Computed values

We ran PBEsol ΔSCF on r²SCAN geometries on As on Ga's site next to Be on Ga's site in zinc-blende GaAs (F-43m) (charge -1, atom: As with 1 Be at 2.29 Å and 3 Ga at 2.45 Å, 2.3 Å from the defect) (remark: such values missed their lab check; one k-point can split like atoms by about 0.3 eV) and found that its ΔBE(As 3d) vs. defect-free bulk is -0.39 eV.
We ran r²SCAN ΔSCF on C on As's site next to a vacancy of As in zinc-blende AlAs (F-43m) (charge +2, atom: As with 4 Al at 2.39 to 2.50 Å, 4.1 Å from the defect) (remark: such values missed their lab check; one k-point can split like atoms by about 0.3 eV) and found that its ΔBE(As 3d) vs. defect-free bulk is 0.78 eV, its As 3d initial-state CLS vs. defect-free bulk is 0.80 eV and its final-state contribution to the As 3d core-level shift relative to the perfect crystal is -0.02 eV.